Computed values

When randomly placed Hf atoms on Cu sites in Cu (space group Fm-3m) (12.0 per 100 lattice sites) is calculated with PBEsol, the smallest nearest-neighbour separation between hafnium atoms is 2.68 Å, the closest Hf···Cu contact is 2.53 Å and the smallest nearest-neighbour separation between copper atoms is 2.32 Å.